Ag4Cu4Rh (I4/mmm) | r²SCAN | D(E) averaged from about 0.2 eV below to about 0.2 eV above EF 0.346 states/eV per atom
CaBaSeTe (R3m) | HSE06 | unit-cell edge length a 4.586 angstrom | c lattice constant 22.62 angstrom | calculated density 4.643 g/cm³ | mean nearest-neighbour distance 3.169 angstrom